DFT results

BaLaPt2 (P4/mmm) | r²SCAN | average imaginary part of the interband relative permittivity (800–2500 nm): 9.3
Y₂Nb₃Si₄ (P2₁/c, monoclinic) | r²SCAN | average imaginary part of the interband relative permittivity (800–2500 nm): 30